Q: What does r2SCAN give for AuGa2GeSr (Imm2)?
A: The hyperbolic window width is 0.00 eV and the mean imaginary dielectric constant ε₂ due to interband transitions at wavelengths of 800 to 2500 nm is 48.

Task: estimate the r2SCAN result for PTi3 (I-4).
Answer: hyperbolic window width 0.00 eV and mean imaginary dielectric constant ε₂ due to interband transitions at wavelengths of 800 to 2500 nm 45

Q: What does r2SCAN give for AlCa2Cu3Ga4 (P-4m2)?
A: The hyperbolic window width is 0.00 eV and the mean imaginary dielectric constant ε₂ due to interband transitions at wavelengths of 800 to 2500 nm is 33.

Q: What does r2SCAN give for Ge2In3PdSr3 (P-62m)?
A: The hyperbolic window width is 0.00 eV and the mean imaginary dielectric constant ε₂ due to interband transitions at wavelengths of 800 to 2500 nm is 23.

Task: estimate the r2SCAN result for CaCu6Sn6 (Immm).
Answer: hyperbolic window width 0.00 eV and mean imaginary dielectric constant ε₂ due to interband transitions at wavelengths of 800 to 2500 nm 63

Q: What does r2SCAN give for Nb5RhTa6 (Immm)?
A: The hyperbolic window width is 0.00 eV and the mean imaginary dielectric constant ε₂ due to interband transitions at wavelengths of 800 to 2500 nm is 43.

Q: What does r2SCAN give for ordered Mg0.625Zn0.375 (Cmmm)?
A: The hyperbolic window width is 0.00 eV and the mean imaginary dielectric constant ε₂ due to interband transitions at wavelengths of 800 to 2500 nm is 68.

Q: What does r2SCAN give for Ge2Ni6Sb (P-62m)?
A: The hyperbolic window width is 0.00 eV and the mean imaginary dielectric constant ε₂ due to interband transitions at wavelengths of 800 to 2500 nm is 34.